According to r²SCAN, the dilute O$_{\mathrm{N}}$ defect in θ-TaN (remark: with a chemical potential of -2.24 eV for the replaced atom) has a heat of solution from its element of -2.84 eV.